First-principles data

Sr2NiGe2 (space group C2/m, No. 12), neutral strontium vacancy defect (8-fold site), 30-atom supercell, elemental reference states / r2SCAN / formation energy 2.5 eV
Co4Ni (space group Immm) / MEAM (force field) (remark: without LO-TO splitting) / highest zone-center phonon 320 cm-1
ZrSiP2 (space group P1, No. 1) / r²SCAN+SOC / density of states within about 0.4 eV of the Fermi level 0.075 states/eV per atom
Sr2MgIn7 (space group P-4m2, No. 115) / r2SCAN / density of states within about 0.4 eV of the Fermi level 0.266 states/eV per atom
Sc2Zr2BiAs (space group I4mm, No. 107), tin-for-bismuth substitution, sublattice concentration 1/5 / r2SCAN / lattice constant a 4.094 Å / lattice constant c 15.75 Å / mean distance from the doped site to its 9 nearest neighbours 2.989 Å / change in volume per atom -0.304 %
Ru5Pt2 (space group Immm), (010) surface, 7.6 Å film / PBEsol / work function 5.2 eV
CaMnGe2O7 (space group C2, No. 5), neutral antisite manganese on the germanium sublattice, 33-atom simulation cell / r²SCAN+rVV10 / net spin moment of the cell 12 μB / largest spin moment on one atom 2.736 μB
Ba3Cu2Si4 (space group C2/m, No. 12), (110) surface plane, 7.7 Å thick layer / LDA / surface energy 1.0 J/m2
Ge2AlTaO6, Cu substituting for Ge in a sheet, 1 in 6 / LDA (remark: doubtful: the moment doesn't fit the electron count, so bands are partly filled on this k-mesh) / net spin moment of the cell 0.894 μB / largest spin moment on one atom 0.378 μB
SrZrTeO6 (space group P312, No. 149), neutral zirconium self-interstitial, 27-atom supercell, elemental reference states / rSCAN (remark: doubtful: it includes the strain energy of another functional's geometry) / formation energy -3.9 eV
CaPt3B (space group P-31m, No. 162), neutral platinum vacancy defect, 30-atom supercell, elemental reference states / PET-MAD-S 1.6 (machine-learned potential) / formation energy 2.3 eV
ZrFe2Si (space group Fm-3m) / AM05 / computed widest gap near the Fermi level 0.266 eV / computed gap between filled and empty levels 0.266 eV
Ir4Pt5 (space group I4/mmm, No. 139), (110) surface plane, 11.7 Å thick layer / r²SCAN+SOC (remark: doubtful: it includes the strain energy of another functional's geometry) / surface energy 2.8 J/m2
SrAg4Zn (space group P-6m2, No. 187), copper-for-silver substitution (8-fold site), sublattice concentration 1/24 / HSE06 / substitution energy 0.2 eV
Zn3TlInSe6 (space group R3, No. 146) / PET-OMat-S+D3(BJ) (machine-learned potential) / elastic constant C44 15.40 GPa / highest zone-centre vibration of the computed cell 234.0 cm⁻¹ / energy of mixing from Zn3In2Se6 and Zn3Tl2Se6 in the R3 structure 0.795 meV/atom / Poisson's ratio (Hill average) 0.287 / longitudinal speed of sound in a polycrystal 3.406 km/s / transverse speed of sound in a polycrystal 1.860 km/s
SrNb5O8 (space group P4/m) / PBEsol+DMFT / largest lasting moment of a d shell in the paramagnet 0.068 μB / largest instantaneous moment of a d shell 1.540 μB